r2SCAN+rVV10 predicts that a surface O atom (bonded to 2 Hf, and to Mo of the adsorbate; 0.1 Å above the adsorbate-free surface's top heavy atom) beside reacted MoF6 (split into F5Mo (on Hf and O) and F (on Hf)) on fluorinated monoclinic HfO2(001), with 7.6 bridging F per nm² (coverage 0.95 per nm²) (remark: one of several forms of this termination; the surface is metastable, as it has a lower form; other products may be lower) has a shortest O–Hf bond length of 2.23 Å, a longest O–Hf bond of 2.34 Å and a bond length between surface O and adsorbate Mo of 1.82 Å.